Calculated properties

gaseous Ru(CO)2(tBu-dad), name: dicarbonyl(1,4-di-tert-butyl-1,4-diazabutadiene)ruthenium / ωB97M-V//ωB97X-D3(BJ) / Ru-centred 4d character of the orbital holding the additional electron in the structurally relaxed anion: 78 % / Ru-centred 5s character of the orbital holding the additional electron in the structurally relaxed anion: 18 % / r_rms (added-electron orbital, anion at its optimized geometry): 1.4 Å